Calculated properties

We ran rev-vdW-DF2 on the reaction Ru(dmbd)(CO)* → Ru(dmbd)* + CO* on Ru(10-15) (dmbd: 2,3-dimethylbutadiene) (remark: this method missed its lab check) and found that its activation barrier from the adsorbed reactant is 0.27 eV.